crystal  symmetry  theory  calculated band gap [eV]
Ni2NbB2  C2/m, no. 12  PBE  0.00